Simulation summary

We ran r2SCAN+U+rVV10 on Cs3Cr2I9 in R-3c and found that its largest on-site spin moment (sphere-integrated) is 3.17 μ_B and its energy difference E_non-AM − E_AM between the most stable non-altermagnetic and altermagnetic orders is -8.1 meV per magnetic atom.
When Ti6RhBi2 in P-62m is calculated with r²SCAN, the largest on-site spin moment (sphere-integrated) is 0.72 μ_B.
When HfTiAs in Pnma, no. 62 is calculated with r²SCAN, the largest on-site spin moment (sphere-integrated) is 0.26 μ_B.
We ran r2SCAN+rVV10 on Na2PaUSe4 in P2/m and found that its largest on-site spin moment (sphere-integrated) is 2.62 μ_B.